Calculations on a free-standing (100) slab of polar orthorhombic (Pca21) Hf₀.₅Zr₀.₅O₂ with 6 cation layers (polar axis c, Hf and Zr in alternate planes, 1×2 cell, bare, doped with 2 Sm for Hf and 1 O vacancy per 51 Å² cell, dopants in the middle layers) with PBEsol on r2SCAN+rVV10 geometries (remark: not checked against measurements; the doped film is only metastable; includes a rearrangement of a face) yield a ΔE_sol for host + bixbyite Sm₂O₃ → Sm-doped host + monoclinic HfO₂ of 0.618 eV per Sm.